[HSE06+D3] H2HgNCl (Pmma), +1% uniaxial strain along [010], other dimensions held (remark: without LO-TO splitting): ω_max(Γ) = 3405 1/cm
[hybrid DFT (HSE06)] MoWTaP₃ (R3) (remark: without LO-TO splitting): ω_max(Γ) = 419 1/cm
[BLYP] Sc₂Ca₂O₅ (P4/mmm) (remark: without LO-TO splitting): ω_max(Γ) = 750 1/cm
[DFT-PBEsol] Sn₂Li₂RbCsS₄ (Cm) (remark: without LO-TO splitting): ω_max(Γ) = 441 1/cm